Simulation summary

In2CuSn (No. 11); PBEsol; average In-site bond length (12 nearest neighbors): 3.266 angstrom